{"formula": "the aqueous oxidation of the In-P bond of In(OH)2(H2O)-PH2 (a cluster model of InP) by H2O2", "case": "4 further explicit waters, etchant at 1 mol/L, multistep oxidation", "xc": "r2SCAN-D4/SMD//B3LYP-D4", "remark": "this method missed its lab check; includes the metal's uptake of water; the metal may hold too few waters", "ΔG of the product complex vs. separated reactants (25 °C) [kJ mol⁻¹]": -433.3}